First-principles data

[WC] LuCoSi (P4/nmm): average DOS within approximately ±0.2 eV of the Fermi level = 0.755 states/eV per atom
[r2SCAN+D3(BJ)-ATM] triclinic AsGa2InP2 (P1) (remark: doubtful: it includes the strain energy of another functional's geometry): formation enthalpy = -0.4 eV/atom
[GFN1-xTB (tight binding)] InB4N5 (Imm2) (remark: doubtful: it relaxed to a cell whose proportions differ from the given one's by over 8%): atomic volume = 8 Å³/atom
[DD-RSH-CAM] hexagonal ordered LaCl1.5I1.5 (P-6): calculated lowest direct bandgap = 4.567 eV
[LDA] tetragonal At3Ga2 (I41/amd), biaxial ε_∥ = +1.5%, (110) plane (remark: without LO-TO splitting): maximum zone-center phonon frequency (no LO-TO splitting) = 128 cm⁻¹
[LDA] La3Te2S (P-3m1), at 6 GPa: atomic volume = 27 Å³/atom
[HSE06] tetragonal NiRh4 (I4/m): atomic volume = 13 Å³/atom
[LDA] rhombohedral BiSiTe3 (R-3): C13 = 16.37 GPa, C33 = 29.17 GPa, C44 = 14.42 GPa, Hill-averaged Poisson ratio = 0.265
[r2SCAN+SOC] rhombohedral As3Ga2In5Sb4 (R3m) (remark: doubtful: it includes the strain energy of another functional's geometry): formation enthalpy = -0.3 eV/atom
[HSE06] orthorhombic Cu3TaTi2 (Pmmm) (remark: doubtful: it relaxed to a cell whose proportions differ from the given one's by over 8%): bulk modulus K = 144 GPa
[WC] rhombohedral ordered In0.5Al0.5N (R-3m), pressurized to 10 GPa: calculated E_g = 2.2 eV; vs measured: In0.5Al0.5N (alloy, wurtzite, P63mc): optical gap = 2.56 eV (film, sputtered on sapphire, degenerate n-type 10^20-10^21 cm-3, Burstein-Moss shifted)
[HSE06] SnAgSb (P4/nmm) (remark: without LO-TO splitting): maximum zone-center phonon frequency (no LO-TO splitting) = 109 cm⁻¹
[HSE06] rhombohedral potassium hexafluorotantalate(V) (KTaF6) (R-3m), lattice parameters set to TlTaF6 values: calculated E_g = 8.4 eV
[r2SCAN+SOC] trigonal S5TeZr3 (P3m1), uniaxial [11-20] strain of +3%, laterally clamped: calculated E_g = 0.0 eV
[PBEsol] BaHfBi2 (R-3m), +1% biaxial strain in the (0001) plane: frequency of the lowest Γ-point optical mode (negative values denote imaginary frequencies) = 73.38 cm⁻¹
[PBEsol on HSE06 bands + SOC] rhombohedral zinc silicon nitride (ZnSiN2) (R3m), pressurized to 2.5 GPa (remark: doubtful): 300 K hole mobility along the crystallographic c axis = 12.33 cm² V⁻¹ s⁻¹
[PBEsol] rhombohedral ordered Ga0.5In0.5Bi (R3m) (remark: without LO-TO splitting): maximum zone-center phonon frequency (no LO-TO splitting) = 173 cm⁻¹
[r2SCAN] rhombohedral Al2H6Ra (R3m): effective mass of electrons = 0.63 m0
[HSE06] rhombohedral Cd3Mg2S3Te2 (R3m), +1.6% [11-20] uniaxial strain: mean lateral strain ε_lat = -0.530 %
[HSE06] cubic CdInNiRh (F-43m): atomic volume = 16 Å³/atom
[HSE06] orthorhombic P2SeTeTi2 (Imm2): calculated E_g = 0.0 eV
[r2SCAN+rVV10] rhombohedral Cl3GeH4N (R3), pressurized to 2 GPa: atomic volume = 15 Å³/atom
[PBEsol] tetragonal Al2Cu2Pd2TiZr (P-4m2): bulk modulus K = 157 GPa
[MACE-MPA-0 (machine-learned potential)] monoclinic AsCd2ClI2Mg (Pm): formation enthalpy = -0.8 eV/atom